First-principles data

## orthorhombic ScTaH2 (No. 47), point defect Bi_Sc, under -0.75% of biaxial strain in the (001) plane ({001} on the underlying tetragonal axes), 12.5% Bi
optB88-vdW results
density of states within about 0.4 eV of the Fermi level: 0.413 states/eV per atom

## Pt2SSe3 (Pm), Cr substituting for Pt (next to 2 S and 4 Se), 1 in 8
DFT (LDA) results
density of states within about 0.4 eV of the Fermi level: 0.228 states/eV per atom
spin polarisation near the Fermi level: 9.65 %
net spin moment of the cell: 2.815 μB
largest spin moment on one atom: 2.890 μB